Computed values

Q: What does DFT (r2SCAN) give for boron at the Σ3 (111)[1-10] symmetric tilt grain boundary in fcc iridium (most favorable segregation site, 1 solute per 0.77 nm²)?
A: The shortest B–Ir interatomic distance involving the solute is 2.05 Å, the Bader charge on the B solute atom is 0.39 e and the Voronoi polyhedral volume of the B solute atom is 8.6 Å3.